Computed values

1. In₄GaAsSb₄ [R3m]: PET-OMAD-S (machine-learned potential) formation energy per atom -0.09 eV atom⁻¹
2. In4Bi3SbO8 [R-3m]: HSE06 hybrid DFT (remark: doubtful: it includes the strain energy of another functional's geometry) formation energy per atom -1.16 eV atom⁻¹
3. FeCo₃Ga₂ [P3̄m1]: HSE06 hybrid DFT (remark: doubtful) formation energy per atom -0.27 eV atom⁻¹
4. BaMg₆Ag₂ [P4/mmm]: vdW-DF-cx (remark: doubtful: it includes the strain energy of another functional's geometry) formation energy per atom -0.12 eV atom⁻¹
5. ZrNbSe₄ [P2/m]: HSE06+D3(BJ) (remark: doubtful: it includes the strain energy of another functional's geometry) formation energy per atom -1.17 eV atom⁻¹
6. La₄Y₄BiSb₃ [I4mm]: r2SCAN+D3(BJ)+SOC formation energy per atom -1.01 eV atom⁻¹
7. Mo₂VSnS₈ [Imm2]: rVV10 formation energy per atom -0.69 eV atom⁻¹
8. LaGa2Ge2 [P-3m1]: r2SCAN+SOC (remark: doubtful: it includes the strain energy of another functional's geometry) formation energy per atom -0.49 eV atom⁻¹
9. Sr2ZnPBi [Cmc21]: r2SCAN+D3(BJ)-ATM formation energy per atom -0.97 eV atom⁻¹
10. La6PtSe5 [C2/m]: GGA-PBEsol formation energy per atom -1.86 eV atom⁻¹
11. SrPb₂F₆ [Immm]: rev-vdW-DF2 (remark: doubtful: it includes the strain energy of another functional's geometry) formation energy per atom -2.98 eV atom⁻¹
12. Sc₆GeTe₂S₃ [C2]: PET-OMat-S (machine-learned potential) formation energy per atom -1.42 eV atom⁻¹